| Compound | Symmetry | Theory | Remark | Formation energy [eV per atom] | expt. |
|---|---|---|---|---|---|
| K2MgGeS4 | I-42m | PBEsol | - | -1.07 | - |
| Co3In2Ge | Cmmm | r²SCAN+rVV10 | - | 0.15 | - |
| K4Ga3BC4 | Imm2 | r²SCAN | - | 0.39 | - |
| ZnZrO3 | R-3 | SevenNet-0 (machine-learned potential) | - | -2.50 | - |
| K2CaCdSb2 | P-4m2 | PET-OMat-S (machine-learned potential) | - | -0.64 | - |
| TaCuSi2 | P4/nmm | BLYP | doubtful: it includes the strain energy of another functional's geometry | -0.11 | - |
| LaMg | Cmcm | LAK | doubtful: it includes the strain energy of another functional's geometry | 0.04 | LaMg (Pm-3m): formation enthalpy = -24.3 kJ/mol (298 K) |
| CdZn3SSe3 | P3m1 | MACE-MPA-0 (machine-learned potential) | - | -0.69 | - |
| HfSi2GeSe8 | Cmm2 | r²SCAN | - | -0.34 | - |
| TiVC | I-42d | r²SCAN+SOC | - | -0.67 | - |
| RbAsS2 | Cc | HSE06 | - | -0.70 | - |
| Pb4Te2BrCl3 | Cm | rSCAN | doubtful: it includes the strain energy of another functional's geometry | -0.95 | - |
| HfTiP | P-62m | PBEsol | - | -1.19 | - |
| CaZrIr2 | P4/mmm | r²SCAN+SOC | - | -0.69 | - |
| ScGe2GaSe5 | P3m1 | r²SCAN+rVV10 | - | -0.74 | - |
| CdSiN2 | I-4m2 | HSE06 | - | 0.55 | - |
| BaCaMg2In2 | P-3m1 | r²SCAN | - | -0.42 | - |
| LiAgO2 | Pmna | HSE06 | - | -0.65 | - |
| SnTaS3Se | P3m1 | LDA | - | -0.73 | - |
| In4AuSb5 | I-4 | PBEsol | - | 0.01 | - |
| CaMgGe | P4/nmm | LDA | doubtful: it includes the strain energy of another functional's geometry | -0.59 | - |
| Mg6SiAl | P4/mmm | r²SCAN+SOC | - | 0.02 | - |
| TiMoRu3Co3 | P4mm | revTPSS | - | -0.10 | - |
| CuGe2P3 | Imm2 | AM05 | - | -0.05 | - |
| In2LuAlSe4S2 | P1 | r²SCAN+SOC | - | -1.10 | - |
| ZrInSeS | R3m | MACE-MPA-0 (machine-learned potential) | - | -1.06 | - |
| CaZnPH | R-3m | SOGGA11 | - | -0.68 | - |
| Y2PtN2 | I4/mmm | OFR2 | doubtful: it includes the strain energy of another functional's geometry | -1.64 | - |
| Al3NbO7 | Cmcm | optB86b-vdW | doubtful: it includes the strain energy of another functional's geometry | -2.81 | - |
| CdSn2I3Br3 | Cm | HSE06 | doubtful: it includes the strain energy of another functional's geometry | -0.77 | - |
| wurtzite GaAs | P63mc | HSE06 | doubtful: it includes the strain energy of another functional's geometry | -0.45 | GaAs (F-43m): formation enthalpy = -71 kJ/mol (298 K) |
| Ba2TaNbO6 | Fm-3m | HSE06 | doubtful: it includes the strain energy of another functional's geometry | -2.97 | - |